Calculated properties

Q: What does r²SCAN+rVV10//rev-vdW-DF2 give for formation of cyclo[CCCH2CHCCHCH2CH]* and H* from cyclo[CCHCH2CHCCHCH2CH]* on the Pt(111) facet (remark: not checked against measurements)?
A: The reaction energy (each species adsorbed separately) is 0.05 eV.